otherwise clean Si(001)-2×1, reaction Cl* + H* → HCl(g) (recombinative desorption) at facing atoms of two dimer rows (Ge-Cl and Ge-H), 2.36 nm² cell by r2SCAN+rVV10 (remark: not checked against measurements; a state with two lone dangling bonds may have a lower, spin-polarized form) => E_rxn to fully separated products 1.81 eV, reaction energy with products still adsorbed 1.41 eV, energy of desorption of the gaseous product 0.40 eV